| crystal | symmetry | case | method | result |
|---|---|---|---|---|
| ScSnTe | P4/nmm | +0.5% biaxial strain in the (001) plane | LDA | average DOS within approximately ±0.2 eV of the Fermi level 0.503 states/eV per atom; E(ε) − E(0) 0.621 meV atom⁻¹; mean in-plane normal stress in the tension-positive convention 0.839 GPa |
| cobalt distannide (CoSn2) | I4/mcm | - | r2SCAN | lowest Γ-point phonon frequency excluding acoustic modes (imaginary reported as negative) 98.90 cm-1 |
| intermetallic CuPbBi | F-43m | at 3 GPa | HISS | lowest Γ-point phonon frequency excluding acoustic modes (imaginary reported as negative) 54.86 cm-1 |
| LuSbO4 | C2/c | - | HSE06 | calculated Eg 4.07 eV |